compound; theory; remark; n-SBH [eV]; p-SBH [eV]
Hf3AlN(010)/cubic GaN(110); r2SCAN+rVV10 with HSE06 band edges; this method failed a lab check: a barrier's change between two metals on one substrate; 0.54; 2.46